Simulation summary

RaBi2O6 [C2/m] was studied in PET-MAD-S 1.6 (machine-learned potential), where its volume equals 17.8 Å³ per atom.